Simulation summary

interstitial N2 molecule in InGaZnO4 (amorphous, low density, 5.24 g/cm³), void-adjacent site where it sits as molecular N2 in charge state 0, neither N bonded to a metal, EF at the CBM, relative to N2 gas by HSE06 (remark: a learned potential made the glass; not checked against measurements; without dispersion; one site in one model) → formation energy of the defect in the 0 charge state -0.01 eV
MoH2(cyclo[C(CH2CH2)CHCHCHCH])(EtCp) adsorbed on Mo(110) by r2SCAN+rVV10//rev-vdW-DF2 (remark: the same calculation in rev-vdW-DF2 missed its lab check) → formation energy relative to Mo(s), CH4(g) and H2(g) 10.73 eV
SiClOH adsorbed on Si-terminated tetragonal WSi2(112) by r2SCAN+rVV10//rev-vdW-DF2 (remark: the same calculation in rev-vdW-DF2 missed its lab check) → formation energy with H2O(g), SiH4(g), HCl(g) and H2(g) as reference species -2.50 eV
molecular O2 trapped interstitially in an amorphous In/Ga/Zn oxide, In:Ga:Zn = 1:3:6, at a void-edge site hosting molecular O2 (S = 1) at q = 0, neither O coordinated to a metal, EF = EC, O2 gas reference by HISS (remark: a learned potential made the glass; not checked against measurements, and a related check on crystals missed; without dispersion; one site in one model) → formation energy of the defect in the 0 charge state 0.95 eV
F on O's site in amorphous In-Ga-Zn oxide (In:Ga:Zn = 5:1:6), at an O site originally bonded to Zn at 1.97 Å, In at 2.05 Å, In at 2.12 Å, Zn at 2.33 Å, Fermi level at the conduction band minimum, against ½F2 and ½O2 by HSE06 (remark: a learned potential made the glass; not checked against measurements; one site in one model; includes a lasting rearrangement of the glass) → formation energy of the defect in the -1 charge state 1.29 eV
substitutional fluorine impurity (F_O) in amorphous In-Ga-Zn-O of composition In:Ga:Zn = 1:2:1, O site with nearest neighbors before doping at 1.95 and 1.98 Å (Ga), 2.03 Å (Zn) and 2.16 Å (In), EC − EF = 0, energies referred to ½F2 and ½O2 by r²SCAN (remark: a learned potential made the glass; not checked against measurements; one site in one model; includes a lasting rearrangement of the glass) → formation energy of the defect in the +1 charge state -1.07 eV
CH3N(CH3)CH2CHN(CH3)CH3 surface species on a NiSi2(111) slab with silicon termination by r2SCAN+rVV10//rev-vdW-DF2 (remark: the same calculation in rev-vdW-DF2 missed its lab check) → E_f [CH4(g)/NH3(g)/H2(g) reference] 5.30 eV
substitutional F on the O site in amorphous Ga-Zn-O (Ga:Zn = 5:1), on a threefold O site with Ga neighbors at 1.82, 1.84 and 1.95 Å in the pristine host, Fermi energy at the conduction band edge, with respect to ½F2 and ½O2 by DD-PBE0 (remark: a learned potential made the glass; not checked against measurements; one site in one model; may include the glass's own relaxation) → formation energy of the defect in the +1 charge state 1.11 eV
Co(CO) adsorbed on the SiCl-precovered (8.5 nm⁻²), Co/Si-terminated CoSi(100) surface, surface cell area 1.17 nm² by optB88-vdW//rev-vdW-DF2 (remark: the same calculation in rev-vdW-DF2 missed its lab check on clean surfaces; the layer rearranges into a higher form than its reference, and a lower one may exist; the search may have missed a lower arrangement of the layer) → energy of formation from Co(s), CH4(g), H2O(g) and H2(g) 0.75 eV, adsorption energy relative to that on the clean surface (positive = destabilized) -0.86 eV
indium substituting for aluminum near the interface of amorphous Al2O3 on amorphous InGaZnO4, 0.8 Å into the amorphous Al2O3 from interface 1, at a site bonded to 4 O, Fermi level at the VBM of amorphous InGaZnO4, against tetragonal In and fcc Al by r²SCAN (remark: one site in one model; not converged with the cell's size; not checked against measurements) → formation energy, charge state 0 4.74 eV
Mo(HI)(NH)I adsorbed on Mo/N-terminated β-Mo2N(001) by RPBE//rev-vdW-DF2 (remark: the same calculation in rev-vdW-DF2 missed its lab check; the program warned about an electronic state; some starts fell apart, so it may be short-lived) → energy of formation from Mo(s), HI(g), NH3(g) and H2(g) -0.93 eV
Si monovacancy near the interface between HfO2 and Si(001), 3.1 Å into the Si from interface 1, the upper (001) face of Si against HfO2, at a site bonded to 4 Si, Fermi level at the VBM of Si, against Si by r²SCAN (remark: one site in one model; includes a wider rearrangement of the stack; the carrier is trapped on other atoms nearby; not checked against measurements) → formation energy, charge state +1 2.86 eV
atomic B adsorbed on Ni/Si-terminated NiSi(111) by r2SCAN+rVV10//rev-vdW-DF2 (remark: the same calculation in rev-vdW-DF2 missed its lab check) → formation energy ΔEf with respect to gaseous BH3 and H2 -1.03 eV
N vacancy near the interface of Si3N4 on the polar faces of Al0.25Ga0.75N, 0.8 Å into the Al0.25Ga0.75N from interface 2, the N face, (000-1), of Al0.25Ga0.75N against Si3N4, at a site bonded to 3 Ga + 1 Si, Fermi level at the VBM of Al0.25Ga0.75N, against N2 molecules by HISS (remark: one site in one model; not checked against measurements) → formation energy, charge state +3 -0.66 eV, formation energy, charge state +2 0.73 eV, formation energy, charge state +1 1.62 eV, formation energy, charge state 0 4.93 eV, formation energy, charge state -1 8.39 eV, formation energy, charge state -2 13.01 eV
substitutional Cl on the O site in amorphous In-Ga-O (In:Ga = 1:5), site: O, original coordination: 2 Ga (1.87, 1.89 Å) + 1 In (2.13 Å), Fermi level: CBM, reference states: ½Cl2 and ½O2 by HSE06 (relaxed in HSE06) (remark: a learned potential made the glass; not checked against measurements; one site in one model; includes a lasting rearrangement of the glass) → formation energy of the defect in the +1 charge state 2.38 eV, formation energy of the defect in the -1 charge state 3.01 eV
surface-bound SiH3SiH2SiH2 on silicon-terminated tetragonal MoSi2(112) by rev-vdW-DF2 (remark: this method missed its lab check) → formation energy ΔEf with respect to gaseous SiH4 and H2 -1.02 eV
Ru(cyclo[C(C(CH3)2)CHCHC(CH3)CHCH])(chd) adsorbed on Ru(0001), chd: 1,3-cyclohexadiene by RPBE//rev-vdW-DF2 (remark: the same calculation in rev-vdW-DF2 missed its lab check; a bond is so stretched that an adsorbate may be little more than its pieces; some starts fell apart, so it may be short-lived) → formation energy relative to Ru(s), CH4(g) and H2(g) 18.51 eV
single Ta vacancy in amorphous Ta50Si20N30, site-averaged by RPBE on r2SCAN geometries (remark: not checked against measurements; a learned potential made the glass; sites were chosen for an easy hop of the host's atom) → E_form with bulk Ta as the reference 1.17 eV
CCHCHCHCCHCH2CO adsorbed on Rh(111) by RPBE//rev-vdW-DF2 (remark: the same calculation in rev-vdW-DF2 missed its lab check) → E_f [CH4(g)/H2O(g)/H2(g) reference] 10.68 eV
Ta(N(CH3)2)5(NH) adsorbed on N-terminated ε-TaN(10-11) by r2SCAN+rVV10//rev-vdW-DF2 (remark: the same calculation in rev-vdW-DF2 missed its lab check) → energy of formation from Ta(s), CH4(g), NH3(g) and H2(g) 5.39 eV
adsorbed CH2CH on N/Ti-terminated TiN(100) by r2SCAN+rVV10//rev-vdW-DF2 (remark: the same calculation in rev-vdW-DF2 missed its lab check) → formation energy ΔEf with respect to gaseous CH4 and H2 2.78 eV
a-In-Ga-Zn-O (In:Ga:Zn = 10:1:1) containing an Cl_i defect, site where it sits as a chloride ion in charge state -1, Cl bonded to two In atoms at 2.49 and 2.54 Å, EF at the CBM, relative to ½Cl2 by r²SCAN (remark: a learned potential made the glass; not checked against measurements; one site in one model) → formation energy of the defect in the -1 charge state -0.84 eV
extra H atom at an interstitial site near the amorphous Al2O3/amorphous In3GaZn2O8 interface, distance to interface 2 = 0.2 Å, in a-Al2O3, CN(O) = 1 at q = +1, CN(Ga) = 1 at q = -1, EF - E_VBM(a-In3GaZn2O8) = 0, μ referenced to H2 molecules by HISS (remark: one site in one model; the H stays a proton, with its electrons on the stack's own atoms; not checked against measurements) → formation energy, charge state 0 1.50 eV
C2H5 adsorbed on Hf/N-terminated HfN(100) by r2SCAN+rVV10//rev-vdW-DF2 (remark: the same calculation in rev-vdW-DF2 missed its lab check; the program warned about an electronic state) → formation energy ΔEf with respect to gaseous CH4 and H2 0.50 eV
SiH3 adsorbed on Sc/Si-terminated ScSi(010) (axes c < a < b) by optB88-vdW//rev-vdW-DF2 (remark: the same calculation in rev-vdW-DF2 missed its lab check) → formation energy ΔEf with respect to gaseous SiH4 and H2 -1.01 eV
molecular H2 trapped interstitially in an amorphous In/Ga/Zn oxide, In:Ga:Zn = 1:4:1, void-adjacent site average, EF = E_CBM, vs. H2(g) by DD-PBE0 (remark: a learned potential made the glass; not checked against measurements) → formation energy of intact H2 in charge state 0 0.28 eV
N vacancy near the interface of Si3N4 on the polar faces of GaN, Ga-face (0001) GaN/a-Si3N4 interface 1, site 5.5 Å into the Si3N4, bonded to 3 Si, EF = E_VBM of GaN, μ from N2 molecules by HSE06 (remark: one site in one model; the defect moves or rebonds away from this site; not checked against measurements) → formation energy, charge state 0 2.79 eV
N on O's site in amorphous In-Ga-Zn oxide (In:Ga:Zn = 4:2:3), at an O site originally bonded to Zn at 2.08 Å, In at 2.11 Å, In at 2.18 Å, In at 2.21 Å, Fermi level at the conduction band minimum, against ½N2 and ½O2 by r²SCAN (remark: a learned potential made the glass; not checked against measurements, and a related check on crystals missed; one site in one model) → formation energy of the defect in the +1 charge state 5.69 eV, formation energy of the defect in the -1 charge state 4.53 eV
CH3CC adsorbed on Al-terminated θ-CuAl2(001) by r2SCAN+rVV10//rev-vdW-DF2 (remark: the same calculation in rev-vdW-DF2 missed its lab check; the surface itself rearranges) → formation energy ΔEf with respect to gaseous CH4 and H2 4.10 eV
cyclo-C(O)CCHCHCHCHCHCH_ads at the Cu(111) surface by r2SCAN+rVV10//rev-vdW-DF2 (remark: the same calculation in rev-vdW-DF2 missed its lab check) → E_f [H2O(g)/CH4(g)/H2(g) reference] 11.49 eV
CH3C adsorbed on Si-terminated CoSi2(111) by RPBE//rev-vdW-DF2 (remark: the same calculation in rev-vdW-DF2 missed its lab check) → formation energy ΔEf with respect to gaseous CH4 and H2 2.95 eV
IrCp(CO) adsorbed on Al/Ir-terminated IrAl(110) by optB88-vdW//rev-vdW-DF2 (remark: the same calculation in rev-vdW-DF2 missed its lab check) → energy of formation from Ir(s), CH4(g), H2O(g) and H2(g) 6.20 eV